Computed values

wurtzite GaN (space group P63mc), interstitial Au, charge 0, spin 1/2, about C1 symmetry, nucleus: Ga with 4 N at 1.93 to 1.96 Å, 3.46 Å from the atom with the most spin; HSE06; e²qQ/h for ⁶⁹Ga 8.80 MHz; η 0.49; spin density integrated over the atom's Voronoi cell 0.011 electrons; s-orbital spin population in the atom's PAW sphere 0.005 electrons; local p-channel spin population (PAW-sphere projection) 0.006 electrons; d contribution to the site's PAW-sphere spin magnetisation 0.001 electrons